Simulation summary

| formula | space group | system | method | ionization energy [eV] |
|---|---|---|---|---|
| MgSiN2(11-20) surface | #160 | 9.2-Å-thick slab | PBE+D3 | 4.66 |
| SrBiS2F | #129 | two-dimensional crystal, 1L nanosheet | optB88-vdW | 5.44 |